First-principles data

With PBE0-D3(BJ)//ωB97X-D3(BJ), we obtain for the gas-phase dissociation TaMeCl4 → TaCl4 + CH3 (remark: not checked against measurements) a ΔE_diss(0 K) of 2.32 eV. With PBE0-D3(BJ)//ωB97X-D3(BJ), we obtain for the gas-phase dissociation Sn(acac) → Sn + acac (acac: acetylacetonato) (remark: not checked against measurements; an atom's spin-orbit lowering may be too small) a ΔE_diss(0 K) of 3.54 eV. Calculations on the gas-phase dissociation Mo(NtBu)2(OH)2 → Mo(NtBu)2(OH) + OH with ωB97M-V//ωB97X-D3(BJ) (remark: not checked against measurements) yield a ΔE_diss(0 K) of 4.29 eV. With PBE0-D3(BJ)//ωB97X-D3(BJ), we obtain for AlH2(CF3)(g) dissociating to AlH2(g) and CF3(g) (remark: not checked against measurements) a ΔE_diss(0 K) of 3.15 eV. Calculations on the gas-phase dissociation CoOI2 → CoOI + I with CCSD(T)//ωB97X-D3(BJ) (remark: not checked against measurements; a ground state's spin is unsure) yield a ΔE_diss(0 K) of 0.54 eV. Calculations on the gas-phase dissociation GaMe(NMe2) → GaMe + NMe2 with r²SCAN-D4//ωB97X-D3(BJ) (remark: not checked against measurements) yield a ΔE_diss(0 K) of 1.58 eV. With r²SCAN-D4//ωB97X-D3(BJ), we obtain for the gas-phase dissociation InMeI → InI + CH3 (remark: not checked against measurements) a ΔE_diss(0 K) of 0.64 eV. With r²SCAN-D4//ωB97X-D3(BJ), we obtain for the gas-phase dissociation Mo(NtBu)(NH2)2 → Mo(NtBu)(NH2) + NH2 (remark: not checked against measurements; a ground state's spin is unsure) a ΔE_diss(0 K) of 3.20 eV.